First-principles data

Within LDA, a boron dopant on an aluminum site (next to 1 Ag and 11 Al) in AgAl₅ [P2/m, no. 10] (substituted fraction x = 1/30) is found to have a substitutional energy of 1.8 eV. A calcium dopant on a copper site (site 1 of 3) in Cu₁₀Hg₂Sb₄S₁₃ [I-42m, no. 121] (substituted fraction x = 1/10) was studied in PET-OMAD-S (machine-learned potential), where its substitutional energy equals -3.0 eV.